Formula & Symmetry & measured & Method & Result \\
\hline
(100) tetragonal CaZnGa₃ surface & I4mm & - & r²SCAN & surface energy 0.9 J/m² \\
cubic KMgBO₃ & P2₁3 & density 2.543 g/cm³ (powder, X-ray density, X-ray diffraction) & r²SCAN & density 2.57 g/cm³; energy above competing phases 1 meV/atom; cohesive energy 5.51 eV/atom \\